| Formula | System | Method | Remark | Result |
|---|---|---|---|---|
| (2×1)-reconstructed Si(100) surface with each dimer atom capped by one H | F atom (in C4F5; bonded to C; F-C 1.36 Å) of reacted hexafluorobutadiene (split into C4F5 (on Si) and F (on Si)), coverage 0.85 per nm² | PBEsol ΔSCF on r2SCAN+rVV10 geometries | not checked against measurements; other products may be lower | F 1s core-electron binding energy shift (ΔCEBE) from F attached to C by a bond of 1.35 Å in gaseous C4F6 -1.96 eV |
| gas-phase reaction Al(acac)I2 → AlI2 + acac | acac: acetylacetonate | a collision-limit estimate on r2SCAN-D4//PBE0-D3(BJ) with Lindemann falloff | not checked against measurements | log10(k_max / s⁻¹) at 300 °C in 100 Pa N2, with k_max an upper bound on the rate constant -28.5 |